{"compound": "amorphous indium gallium zinc oxide with an atomic ratio of In:Ga:Zn = 4:1:1", "system": "O atom (bonded to 3 In; 3.08 Å from the defect) at interstitial H (charge +1; as a hydroxyl; nearest metals In at 2.7 Å, In at 2.8 Å, In at 2.9 Å, In at 3.0 Å and In at 3.1 Å)", "method": "HSE06 on r2SCAN geometries", "remark": "such values missed their lab check; a learned potential made the glass; includes a lasting rearrangement of the glass", "C_Q (e²qQ/h) of ¹⁷O [MHz]": 5.07}
{"compound": "the aqueous cleavage of the Si-N bond of Si(NH2)2F-NHSiH3 (a cluster model of silicon nitride) by acid hydrolysis with H3O⁺", "system": "3 further explicit waters, etchant at 1 mol/L, associative path", "method": "LC-ωPBE-D3(BJ)/SMD//B3LYP-D4", "remark": "this method missed its lab check; the change with temperature is unreliable; probably overstates the barrier, as another protonated group would leave first; ωB97M-V's Si-N barriers are far below those from measured etch rates", "base-10 logarithm of the per-bond Eyring rate in s⁻¹ at 80 °C and an etchant concentration of 1 mol L⁻¹": 8.3, "base-10 logarithm of the per-bond Eyring rate in s⁻¹ at 160 °C and an etchant concentration of 1 mol L⁻¹": 8.1}
{"compound": "the gas-phase dissociative ionization e⁻ + Al(SiH3) → Al + SiH3⁺ + 2 e⁻", "method": "ωB97M-V//ωB97X-D3(BJ)", "remark": "not checked against measurements", "0 K thermochemical threshold energy [eV]": 10.44}
{"compound": "bare zinc-blende ZnS(110)", "system": "etch step HBr(g) → Br (on 1 Zn) + H (on 1 S) (HBr splitting its H-Br bond, starting over Zn and S), 1.22 nm² cell", "method": "r2SCAN+rVV10", "zero-point correction to the adsorption energy before reaction [eV]": 0.03, "difference in zero-point vibrational energy between the product and the separated reactants [eV]": 0.03}
{"compound": "substitutional chlorine impurity (Cl_O) in amorphous In-Ga-Zn-O of composition In:Ga:Zn = 10:1:1", "system": "at an O site originally bonded to In at 2.01 Å, In at 2.12 Å, In at 2.14 Å, Fermi level at the conduction band minimum, against ½Cl2 and ½O2", "method": "r2SCAN meta-GGA", "remark": "a learned potential made the glass; not checked against measurements; one site in one model", "energy required to form the defect in charge state +1 [eV]": 0.93}
{"compound": "gas-phase oxygen transfer RhCp + N2O → RhOCp + N2", "method": "ωB97X-D3(BJ)", "Rh–O internuclear separation for the new bond in the first-listed product [Å]": 1.70, "Mayer bond order of the first product's new rhodium–oxygen bond": 1.71, "net atomic charge of Rh in the first product by Hirshfeld partitioning [e]": 0.37}
{"compound": "Co(PF3)3 on the Co/Si-terminated (100) surface of CoSi", "method": "rev-vdW-DF2", "remark": "this method missed its lab check; some starts fell apart, so it may be short-lived", "formation energy relative to Co(s), HF(g), PH3(g) and H2(g) [eV]": -7.50}
{"compound": "one Rh atom on free-standing graphene with a single C vacancy under 4% biaxial tensile strain", "method": "rev-vdW-DF2 on r2SCAN+rVV10 geometries", "remark": "the same calculation in r2SCAN+rVV10 missed its lab check", "E_bind at the most favourable binding site, free-atom reference, positive when bound [eV]": 9.37, "energy at the penetration transition state, referenced to the free atom [eV]": -7.38, "energy at the most stable site relative to an adatom on the pristine sheet [eV]": -7.20, "energy change from an adatom on the pristine sheet to the transition state for crossing the sheet [eV]": -5.20}
{"compound": "amorphous indium gallium zinc oxide with an atomic ratio of In:Ga:Zn = 3:1:2", "system": "O atom (bonded to 3 In and 1 Ga; 3.98 Å from the defect) at interstitial H (charge -1; as a hydroxyl; nearest metals Ga at 2.4 Å, In at 2.6 Å, In at 2.7 Å, Zn at 3.3 Å and In at 3.6 Å)", "method": "HSE06 on r2SCAN geometries", "remark": "such values missed their lab check; a learned potential made the glass; it may ionize in a larger cell; metals trap two of the electrons, and in HSE06 such forms are almost never as stable as charge +1", "C_Q (e²qQ/h) of ¹⁷O [MHz]": 2.62}
{"compound": "asymmetric 41.0° grain boundary (1 -11 7)/(3 -3 1) (Σ57) in fcc Ir", "method": "LAK + Landauer transport", "remark": "the same calculation in r2SCAN missed its lab check", "areal resistance [fΩ m²]": 0.658, "mean probability of electron backscattering into the (1 -11 7) grain for incidence from that grain [%]": 57.1, "mean probability of electron backscattering into the (3 -3 1) grain for incidence from that grain [%]": 56.1, "areal Landauer conductance [×10¹⁵ S/m²]": 0.8601}
{"compound": "O-adatom defect on free-standing monolayer GeSe in the puckered phase", "method": "dielectric-dependent range-separated hybrid r2SCAN", "remark": "a charge is only barely stable", "most stable charge state for E_F at midgap [e]": 0.00, "maximum stable charge state [e]": 2, "q_min (stable charge states) [e]": -2}
{"compound": "LaGa6", "space_group": "#125", "system": "r2SCAN structure", "method": "HSE06 + Boltzmann transport with a constant mean free path", "remark": "the same calculation in r2SCAN missed its lab check; so anisotropic that a polycrystal's value can lie far from the mean", "ordinary Hall effect (OHE) coefficient in a weak a-axis magnetic field at 295 K (negative for electrons) [×10⁻¹⁰ m³/C]": -13.2, "low-field ordinary Hall coefficient R_H at 295 K for B ∥ c [×10⁻¹⁰ m³/C]": -6.58, "low-field ordinary Hall constant at 295 K, averaged over field directions (positive if hole-like) [×10⁻¹⁰ m³/C]": -11.0}
{"compound": "ordered Hf0.5Zr0.5O2", "space_group": "#7", "system": "F–H complex (F_O–H_i), an ordered alloy, in its lowest form at each charge", "method": "HSE06 hybrid DFT", "remark": "not checked against measurements", "lowest eigenvalue of the elastic dipole tensor in charge state 0 (positive for lattice expansion) [eV]": -1.1, "median of the three elastic dipole tensor eigenvalues for the defect with charge 0 (positive when the crystal tends to expand) [eV]": 4.5, "maximum eigenvalue of the elastic dipole tensor P_ij for q = 0 (positive = expansive) [eV]": 8.0}
{"compound": "a-Al2O3/a-InGaZn4O7 stack", "system": "Ga atom (bonded to 4 O at 1.83 to 1.88 Å; 3.0 Å into the amorphous InGaZn4O7 from the interface) in a stack", "method": "HSE06 hybrid DFT", "remark": "one small model of the interface", "net charge on Ga from ground-state IAO population analysis [e]": 1.00}
{"compound": "the gas-phase dissociative ionization e⁻ + CuI2 → CuI + I⁺ + 2 e⁻", "method": "ωB97M-V//ωB97X-D3(BJ)", "remark": "not checked against measurements; the double hybrid and the other functionals disagree", "0 K thermochemical threshold energy [eV]": 11.80}
{"compound": "intermediate in the aqueous cleavage of the Si-H bond of Si(OSiH3)3-H (a cluster model of silicon's native oxide) by water", "system": "3 further explicit waters, in pure water, associative path; at this point: adduct", "method": "B3LYP-D4/C-PCM", "distance between the central Si and the leaving H [Å]": 1.486}
{"compound": "(100) surface of Si0.5Ge0.5 in the 2×1 reconstruction with one H at each end of every dimer", "system": "etch step (*Ge)(*GeH)(*Si)Si(OH) + H2O(g) → (*GeH)(*Si)Si(OH)2 + *GeH (H2O breaking the Si-Ge back bond), at the Si that starts bonded to O at 1.66, Si at 2.36, Ge at 2.40 and Ge at 2.47 Å, whose 2.40 Å bond breaks, 1.22 nm² cell", "method": "transition-state theory on HSE06-D3(BJ)//r2SCAN+rVV10 with a ωB97M-V cluster correction", "remark": "r2SCAN+rVV10 missed its lab check on barriers; one random arrangement of the alloy", "log10(r/s⁻¹) for barrier crossing per vacant site from the gas at 1 Torr and 25 °C": -16.5, "log10(r/s⁻¹) for barrier crossing per vacant site from the gas at 1 Torr and 250 °C": -8.8, "log10(r/s⁻¹) for barrier crossing per vacant site from the gas at 1 Torr and 600 °C": -4.5, "base-10 logarithm of the first-order rate constant in s⁻¹ for reaction of the adsorbed reactant at 25 °C": -13.9, "base-10 logarithm of the first-order rate constant in s⁻¹ for reaction of the adsorbed reactant at 250 °C": -3.3, "base-10 logarithm of the first-order rate constant in s⁻¹ for reaction of the adsorbed reactant at 600 °C": 2.4}
{"compound": "the reaction CH3CH(CH3)OH* → CH3CH(CH3)O* + H* on Al-terminated Al3Ti(110)", "method": "harmonic transition-state theory on optB88-vdW//rev-vdW-DF2", "remark": "the same calculation in rev-vdW-DF2 missed its lab check on barriers", "log10 k_fwd (s⁻¹) at 200 °C": 8.4, "log10 k_fwd (s⁻¹) at 300 °C": 9.2, "log10 k_fwd (s⁻¹) at 400 °C": 9.7, "300 °C reverse rate constant per site at unit coverages, log10(k/s⁻¹)": 0.6, "log10 of the reaction probability per incident gas molecule at 300 °C": -0.3}
{"compound": "TiAlN2", "space_group": "#141", "system": "one F atom captured by the N monovacancy, F next to 3 Al and 3 Ti", "method": "r2SCAN meta-GGA", "d_min(F-Al) [Å]": 2.04, "d_min(F-Ti) [Å]": 2.22, "d(F–V_N) with the vacancy at the nearest ideal N site [Å]": 0.07}
{"compound": "AlN(10-10) surface with every topmost Al capped by one NH2 and every topmost N by one H", "system": "surface N atom (bonded to 3 Al, and to Al of the adsorbate; 1.7 Å below the adsorbate-free surface's top heavy atom) beside the adsorbed product of the step N-AlEt2* + NH3 → N-AlEt(NH2)* + C2H6 (earlier: AlEt3 monomer binds at N-H and loses Et as C2H6), coverage 1.08 per nm²", "method": "r2SCAN on r2SCAN+rVV10 geometries", "remark": "the product may have lower forms", "Bader charge on N in the ground state [e]": -2.41, "N Bader charge (core-hole state, incl. hole charge) [e]": -1.77}
{"compound": "the gas-phase dissociative electron attachment e⁻ + Ga(allyl) → Ga⁻ + allyl", "method": "B2GP-PLYP-D3(BJ)//ωB97X-D3(BJ)", "remark": "not checked against measurements; an atom's spin-orbit lowering may be too small", "0 K thermochemical threshold energy [eV]": 2.15}
{"compound": "amorphous Al2O3 surface with an OH density of 7.2 nm⁻²", "system": "reaction MoCl5 → MoCl4* + Cl* at a full inhibitor layer of benzotriazole (bound by benzotriazole + OH* → C6H4N3* + H2O; 3.6 per nm²), 1.11 nm² cell, gas at 10 Pa", "method": "transition-state theory on optB88-vdW//r2SCAN+rVV10", "remark": "not checked against measurements; a structure isn't fully relaxed; from a constrained structure, not a true saddle; one patch of a glass that a learned potential made; the final products' energy is unknown; the slab has a lower form; the top may be a constrained point on the way into the layer; with estimated vibrations", "log10(r_net / s⁻¹) per site at 250 °C, competing reactions neglected": -30.5, "log10(r_net / s⁻¹) per site at 400 °C, competing reactions neglected": -24.3, "log10(r_net / s⁻¹) per site at 550 °C, competing reactions neglected": -20.3}
{"compound": "InGaZnO4", "space_group": "P2/m", "system": "Al on Ga's site next to N on O's site, with its cations ordered, in its lowest form at each charge", "method": "DD-r2SCAN", "remark": "the pair may not be bound; the supercell may bias an open shell's anisotropy; not checked against measurements", "lowest eigenvalue of the elastic dipole tensor in charge state 0 (positive for lattice expansion) [eV]": -1.9, "median of the three elastic dipole tensor eigenvalues for the defect with charge 0 (positive when the crystal tends to expand) [eV]": -0.8, "maximum eigenvalue of the elastic dipole tensor P_ij for q = 0 (positive = expansive) [eV]": -0.4}
{"compound": "single Cu adatom on Mo(110) with Mg in a quarter of its top layer", "method": "DFT (PBEsol)", "remark": "not checked against measurements; the added element's arrangement is assumed", "E_a for hopping along the fast-diffusion direction [eV]": 0.745}